When BiCuMgS3 in P21/m is calculated with r2SCAN meta-GGA, the b-axis hole mass mh,b is 0.49 m_0, the mh* at 16° from [10−1] is 7.1 m_0 and the mh* at 12° from [101] is 44 m_0.
We ran r2SCAN meta-GGA on BaCu3S3 in R-3 and found that its reflectance at 450 nm is 27 %, its reflectance at 550 nm is 19 %, its reflectance at 633 nm is 16 % and its reflectance at 650 nm is 16 %.